Compound & Symmetry & System & Method & Remark & Result \\
\hline
AlBN2 & P3m1 & (11-20) surface, 4.3 Å film & PW91 & doubtful: it includes the strain energy of another functional's geometry & surface energy per unit area 1.65 J/m^2 \\
LiNiCdIn & F$\bar{4}$3m & (110) surface plane, 9.0 Å thick film & PBEsol & doubtful: it includes the strain energy of another functional's geometry & surface energy per unit area 1.03 J/m^2 \\
Ge2SeTe & P21/m & sheet, 1 layer & LDA+SOC & - & calculated energy band gap 0.56 eV \\
MgH$_2$O$_2$ & - & 2D sheet & PBE & - & CBM depth below vacuum 0.35 eV \\
Li$_2$VAlO$_4$ & Pmmn & neutral Li antisite on the vanadium site, 32-atom host supercell & WC & - & total spin magnetic moment of the cell 4 μB; maximum spin magnetic moment on a single atom 1.335 μB \\
Ga3AsSb2 & P3m1 & Ge substituting for As, 1 in 4 & PBE & - & unit-cell parameter a 4.283 Å; c 10.54 Å; mean distance between the dopant and its 4 nearest neighbours 2.506 Å; volume change per atom -0.177 % \\
Sb$_4$SeTe$_5$ & - & neutral Te vacancy (site 1 of 3) in a sheet, 20-atom host supercell & r2SCAN+D4 & doubtful & CBM depth below vacuum 4.22 eV \\
InBNSb & P3m1 & - & rev-vdW-DF2 & - & elastic stiffness c33 202.5 GPa; elastic stiffness c44 26.05 GPa; ν (Hill average) 0.283; longitudinal sound speed in the polycrystalline material 4.802 km s⁻¹; transverse acoustic velocity v$_T$ in polycrystalline form 2.643 km s⁻¹; elastic Debye temperature θ$_D$ 335.0 K \\
NaZnP & P4/nmm & neutral P vacancy, 24-atom host supercell & HSEsol & - & calculated widest band gap in the vicinity of the Fermi level 0.696 eV; calculated gap between the highest occupied and lowest unoccupied levels 0.000 eV \\
TiSSe & - & neutral S-on-Se antisite in a sheet, 36-atom cell & PBEsol & - & vacuum work function 5.51 eV \\
Ga$_3$Al$_3$P$_5$As & Pmm2 & S replacing P (site 1 of 3), 1/10 substitution & LAK & doubtful: the cell isn't fully relaxed & calculated widest band gap in the vicinity of the Fermi level 1.755 eV; calculated gap between the highest occupied and lowest unoccupied levels 0.000 eV \\
chalcopyrite MgSnAs$_2$ & I$\bar{4}$2d & - & HSE06 & - & calculated smallest direct gap 1.077 eV \\
Zr2Fe & I4/mcm & - & r2SCAN+rVV10 & - & density of states within about 0.4 eV of the Fermi energy 0.962 states/eV per atom \\
SnSi4C5 & R3m & neutral Si vacancy (site 1 of 4), 30-atom cell & LDA & - & calculated gap between the highest occupied and lowest unoccupied levels 0.000 eV \\
Al$_6$O & R$\bar{3}$m & - & PBEsol & - & calculated energy band gap 0.00 eV \\
Ge$_2$Si & Imma & (100) surface plane, 5.9 Å thick hydrogen-passivated film & r2SCAN & - & CBM depth below vacuum 3.04 eV \\
YAlSi & Cmcm & (110) surface plane, 11.2 Å thick film & LDA & - & density of states within about 0.2 eV of the Fermi energy 0.455 states/eV per atom \\
MoTe$_4$Br & - & 2D sheet & LDA & - & E$_{vac}$ − E$_{VBM}$ 5.22 eV \\
CoNiIn$_2$ & P4/mmm & (110) surface plane, 4.4 Å thick film & PBEsol & - & vacuum work function 4.42 eV \\
SiGe$_5$N$_8$ & R$\bar{3}$m & - & PBE & - & effective mass of electrons 0.40 m0 \\
Al$_3$N$_2$P & P3m1 & C replacing N (site 4 of 4), doped with 25% carbon & r2SCAN & - & density of states within about 0.4 eV of the Fermi energy 0.117 states/eV per atom \\
BaSrHfZrO$_6$ & P4/nmm & - & PBEsol & - & E$_f$ -3.43 eV per atom \\
WIr$_2$ & Fd$\bar{3}$m & - & r2SCAN & - & density of states within about 0.4 eV of the Fermi energy 1.098 states/eV per atom \\
Si$_4$SnGe$_3$ & P$\bar{4}$3m & - & PET-OMat-S (machine-learned potential) & - & incompressibility 66 GPa \\